## PdAu4In (C2/m, monoclinic), (100) face, 8.7 Å thick film
r2SCAN meta-GGA results
surface energy: 1.05 J/m²

## Y4ZnGa3 (Imm2, orthorhombic), (010) face, 8.6 Å thick film
DFT (PBEsol) results
surface energy: 1.37 J/m²

## elpasolite-type Cs2NaAlF6, (110) face, 6.1 Å thick film
r2SCAN+D3(BJ)+SOC results
remark: doubtful: it includes the strain energy of another functional's geometry
surface energy: 0.49 J/m²

## SrLaAuGe (F-43m, cubic), (110) face, 5.3 Å thick film
HSE06 hybrid DFT results
remark: doubtful: it includes the strain energy of another functional's geometry
surface energy: 0.58 J/m²

## MgScPtAu (F-43m, cubic), (110) face, 11.5 Å thick film
DFT (PBEsol) results
surface energy: 1.26 J/m²

## CoAlGe (P4/nmm), (100) surface, 7.8 Å film
PET-OMat-S (machine-learned potential) results
surface energy: 1.31 J/m²

## V5Cr4Ni (P4/mmm, tetragonal), (110) face, 8.2 Å thick film
HSEsol results
remark: doubtful: it includes the strain energy of another functional's geometry
surface energy: 3.27 J/m²

## MoCo2Ni (I-4m2, tetragonal), (100) face, 5.3 Å thick film
r2SCAN meta-GGA results
surface energy: 2.83 J/m²

## CsBaIrH6 (F-43m, cubic), (110) face, 5.8 Å thick film
HSE06 hybrid DFT results
surface energy: 0.16 J/m²

## Pd5Au7 (C2/m, monoclinic), (100) face, 19.3 Å thick film
EAM (force field) results
surface energy: 1.28 J/m²

## MgRuGa (Amm2), (100) surface, 6.3 Å film
HSE06 hybrid DFT results
remark: doubtful: it includes the strain energy of another functional's geometry
surface energy: 1.45 J/m²

## Mo3CoNi2Si3 (Imm2), (010) surface, 8.1 Å film
DFT-LDA results
remark: doubtful: it includes the strain energy of another functional's geometry
surface energy: 2.22 J/m²

## Zn2CdS3 (Cmc21, orthorhombic), (110) face, 11.7 Å thick film
DFT-LDA results
remark: doubtful: it includes the strain energy of another functional's geometry
surface energy: 0.56 J/m²

## MgZr3Pt2PdAl2 (Amm2, orthorhombic), (110) face, 6.9 Å thick film
PET-OMAD-S (machine-learned potential) results
surface energy: 1.84 J/m²

## Y4Al2O (I4/mmm, tetragonal), (100) face, 4.5 Å thick film
r2SCAN+rVV10 results
surface energy: 1.23 J/m²

## MgIr2Zn6 (R-3m, rhombohedral), (11-20) face, 10.9 Å thick film
HSE06 hybrid DFT results
remark: doubtful: it includes the strain energy of another functional's geometry
surface energy: 1.06 J/m²

## Ta2Nb7 (C2/m, monoclinic), (010) face, 9.3 Å thick film
r2SCAN meta-GGA results
surface energy: 2.29 J/m²

## HfZr4C4N (I4/mmm), (110) surface, 7.0 Å film
HSEsol results
remark: doubtful: it includes the strain energy of another functional's geometry
surface energy: 1.89 J/m²

## SrAgBi (F-43m, cubic), (110) face, 10.0 Å thick film
HSE06 hybrid DFT results
remark: doubtful: it includes the strain energy of another functional's geometry
surface energy: 0.46 J/m²

## V3W3Mo2 (Immm), (010) surface, 6.5 Å film
PET-OMat-S (machine-learned potential) results
surface energy: 2.94 J/m²

## Hf2ZrC2N (P3m1, trigonal), (11-20) face, 4.9 Å thick film
HSE06 hybrid DFT results
remark: doubtful: it includes the strain energy of another functional's geometry
surface energy: 3.79 J/m²

## V5GaAl2 (I4/mmm, tetragonal), (100) face, 7.3 Å thick film
HISS results
remark: doubtful: it includes the strain energy of another functional's geometry
surface energy: 2.26 J/m²

## ZrNi2In5 (I4/mmm), (100) surface, 8.6 Å film
HSE06 hybrid DFT results
remark: doubtful: it includes the strain energy of another functional's geometry
surface energy: 1.15 J/m²

## ordered HgSe0.5Te0.5 (I-42d, tetragonal), (110) face, 9.0 Å thick film
rSCAN results
remark: doubtful: it includes the strain energy of another functional's geometry
surface energy: 0.15 J/m²